{"formula": "(100)-oriented Ag2SbS3 surface", "sg": "Imm2", "case": "film 9.2 angstroms in thickness", "xc": "r2SCAN+SOC", "EA [eV]": 4.48}
{"formula": "calcium nitride fluoride (Ca2NF)", "sg": "Fd-3m", "case": "(001) slab, film 7.4 angstroms in thickness", "xc": "N12", "EA [eV]": 1.34}